DFT results

Q: What does r2SCAN give for the (110) surface of Y2ScZn (P4mm) (7.3 Å film)?
A: The work function is 3.06 eV.

Task: estimate the LDA result for chlorine at the selenium position (Cl_Se) in Bi₃SeS₃ (P2₁/m, No. 11) (1/4 substitution) (remark: doubtful).
Answer: density of states within about 0.4 eV of the Fermi level 0.257 states/eV per atom

Q: What does HSE06 give for indium at the zinc position (In_Zn) in ZnCu₂SiSe₂Te₂ (C2, No. 5) (25% In substitution) (remark: doubtful)?
A: The calculated widest gap near the Fermi level is 0.749 eV, the net spin moment of the cell is 0.000 μB and the largest spin moment on one atom is 0.000 μB.

Task: estimate the vdW-DF2 result for a neutral vacancy on the iron sublattice (V_Fe) (7-fold site) in Fe₉Mo₂Sc (R3̄m, No. 166) (36-site supercell).
Answer: density of states within about 0.4 eV of the Fermi level 1.321 states/eV per atom, spin polarisation near the Fermi level -0.07 %, net spin moment of the cell 23.25 μB and largest spin moment on one atom 1.633 μB

Task: estimate the HSE06 result for a (010) film of VRh5 (about 11 Å thick, with Pd for the outermost Rh).
Answer: calculated band gap 0.00 eV

Task: estimate the r2SCAN result for O substituting for N in YZr4N4 (I4/m) (1 in 16).
Answer: lattice constant a 7.424 Å, lattice constant c 4.570 Å, mean distance from the doped site to its 6 nearest neighbours 2.359 Å and change in volume per atom -0.099 %

Q: What does r2SCAN+D3(BJ) give for RhCu₂Se₄ (P2/m, No. 10)?
A: The density of states within about 0.4 eV of the Fermi level is 0.419 states/eV per atom.

Q: What does HSE06 give for Ca₆As₃O₂ (I4/mmm, No. 139)?
A: The density of states within about 0.4 eV of the Fermi level is 0.443 states/eV per atom.

Q: What does r2SCAN give for Ti substituting for Nb (next to 8 Nb) in Nb3Rh (P4/mmm) (1 in 24)?
A: The lattice constant a is 4.524 Å, the lattice constant c is 3.274 Å, the mean distance from the doped site to its 8 nearest neighbours is 2.800 Å and the change in volume per atom is -0.293 %.

Q: What does r2SCAN+SOC give for a neutral Ir-on-Sn antisite in Sr3Ir4Sn4 (I-42m) (33-atom cell)?
A: The density of states within about 0.4 eV of the Fermi level is 0.433 states/eV per atom.

Q: What does r2SCAN+D4 give for a neutral indium-on-gallium antisite defect (In_Ga) (site 1 of 3) in Ga₃In₄PAs₆ (P1, No. 1) (vs. pure elements, 28 atoms/cell) (remark: doubtful: it includes the strain energy of another functional's geometry)?
A: The formation energy is 0.11 eV.

Q: What does BLYP give for the (110) surface of ScPdCuSn (F-43m) (6.8 Å film) (remark: doubtful: it includes the strain energy of another functional's geometry)?
A: The surface energy is 0.82 J/m².